Computed values

* encounter complex of TaBr$_5$ and HN(CH$_3$)$_2$ in the gas-phase protolysis yielding Ta(N(CH$_3$)$_2$)Br$_4$ and HBr, calculated as a singlet: ωB97X-D3(BJ) H-Br distance (bond that the reaction forms) 2.81 Å, H-Br Mayer bond order (bond that the reaction forms) 0.00
* 4H-SiC (P63mc), F on C's site next to vanadium (V, which isn't a vacancy) on Si's site, 4H polytype, charge +1, spin 3/2, on the hexagonal site of C and the quasi-cubic site of Si, about C1 symmetry, nucleus: Si with 4 C at 1.85 to 1.89 Å, 3.16 Å from the atom with the most spin: PBEsol on HSE06 geometries (remark: this charge is never the stable one; a state with opposed spins is lower; the ground state is unsure) net spin on the atom (in its Voronoi cell) 0.018 electrons
* the reaction IrCl* → Ir* + Cl* on Al/Ir-terminated IrAl(110) precovered with 3.9 I per nm², 1.02 nm² cell: r²SCAN+rVV10//rev-vdW-DF2 (remark: the same calculation in rev-vdW-DF2 missed its lab check on clean surfaces' barriers) activation barrier from the adsorbed reactant 0.63 eV, reverse activation barrier from the separately adsorbed products 0.26 eV, energy of the transition state less that on the clean surface, both relative to the gas 0.30 eV
* elemental rhodium (Fm$\bar{3}$m, No. 225), ledge along [001] on the (110)-oriented surface, unreconstructed monolayer-high step modeled by a (430) vicinal slab with 9.3 Å terraces, site-averaged over Rh having 11 neighbors within a radius of 3.20 Å: PBEsol outward displacement from the bulk site (normal to the vicinal surface) 0.03 Å, mean change in its bond lengths from the bulk -0.6 %, centre of its occupied d states (relative to the Fermi level) -3.01 eV
* Si0.5Ge0.5(100)-(2×1), with one Cl on each dimer atom, surface Ge atom (bonded to 3 Si, and to C of the adsorbate; 2.0 Å below the adsorbate-free surface's top heavy atom) beside reacted GaMe3 (split into C2H6ClGa (with Cl from the slab, on Cl) and CH3 (on Ge)), coverage 0.82 per nm²: HSE06 ΔSCF on r²SCAN+rVV10 geometries (remark: its lab check passed, but had no case like this; one random arrangement of the alloy; a 3p hole stands in for the 3d one; other products may be lower) core-level Ge 3d5/2 binding energy (from the vacuum level of the adsorbate-free surface, calibrated to one measured line) 35.16 eV, core-level Ge 3d5/2 binding-energy shift (relative to the substrate's own line) 0.05 eV
* Al(CH$_3$)$_2$Cl adsorbed on Al/Cu-terminated η2-CuAl (001) (b < c < a axis convention): detailed balance with unit sticking on optB88-vdW//rev-vdW-DF2 (remark: the same calculation in rev-vdW-DF2 missed its lab check on binding energies) log10 of the desorption rate constant in s⁻¹ (200 °C) 1.2, log10 of the desorption rate constant in s⁻¹ (300 °C) 4.1, log10 of the desorption rate constant in s⁻¹ (400 °C) 6.1
* substitutional F on the O site in amorphous Ga-Zn-O (Ga:Zn = 2:1), 3-fold O site, pre-defect distances 1.81/1.88 Å to Ga and 1.99 Å to Zn: HISS (remark: a learned potential made the glass; not checked against measurements; one site in one model; includes a lasting rearrangement of the glass) Fermi level, counted upwards from the conduction band minimum, at which the ion takes two electrons and parts into a neutral O vacancy and a distant ion (charge +1) -0.34 eV
* hydroxylated α-Al2O3(0001), with 15.3 bridging OH per nm², band of the antisymmetric Hf-O stretch of O bonded to two Al and Hf (mixed with the skeletal bend at Al bonded to six O; one mode per cell) at the reacting site before the step O-H* + (O)2HfCl2* → (O)3HfCl* + HCl (earlier: HfCl4 binds at O-H and loses Cl as HCl, then the grafted group loses Cl as HCl to another O-H), 1.4 nm² cell: r²SCAN+rVV10 (remark: less sure, as it couples to atoms that were held) share of the named motion in the band 55 %
* Mo diffusion in Ir (bulk): RPBE (remark: the same calculation in r2SCAN missed its lab check) migration barrier of the pair of substitutional Mo and a vacancy on Ir sites 2.86 eV
* O_i near the interfaces of the Hf$_{0.5}$Zr$_{0.5}$O$_2$/SiO$_2$/Si(001) stack, 0.7 Å into the amorphous SiO2 from interface 2, the first interface of SiO2 with Hf0.5Zr0.5O2, bonded to 1 Hf + 2 Zr at charge 0, bonded to 1 Hf + 2 Si at charge -2, Fermi level at the VBM of Si, against O2 molecules: HSE06 (remark: one site in one model; its depth differs with its charge; not checked against measurements) formation energy (charge -1) 1.53 eV, formation energy (charge -2) -1.28 eV
* tin interstitial in amorphous ZrO$_2$, q = +4, mean over supercells: DD-PBE0 on r²SCAN geometries (remark: not checked against measurements; a learned potential made the glass; a saddle is unconfirmed; a lower path may be missing) barrier to migrate 10 Å from its lowest site 4.71 eV
* reaction Cu(P(CH3)3)Cp(g) + 1/2 N2H4(g) → Cu(s) + CpH(g) + P(CH3)3(g) + 1/2 NHNH(g): ωB97M-V with measured sublimation enthalpies (remark: this method missed its lab check) reaction enthalpy at 298 K 0.34 eV